DFT-HSE06 run on SiO2/Si(110) interface, Si dangling bond (backed by three Si, a centre of the Pb family) near the interface, 0.9 Å from interface 2 on the Si side (remark: one site in one model; this method failed its lab check) finished: +1/0 trap level above the silicon valence band edge = 0.16 eV, trap level depth E_c − E_t for the +1/0 transition, relative to E_c of silicon = 0.97 eV, defect level (+1/0) above E_V of a-SiO2 = 3.75 eV, trap depth below the conduction band of amorphous SiO2, +1/0 transition = 3.72 eV, 0/-1 trap level above the silicon valence band edge = 1.13 eV, trap level depth E_c − E_t for the 0/-1 transition, relative to E_c of silicon = 0.00 eV